spin-polarised G₀W₀@HSE06 run on CaMo₂O₄ in Fd3̄m finished: energy of the lowest unoccupied d state relative to the CBM (G0W0 on HSE06) = 0.20 eV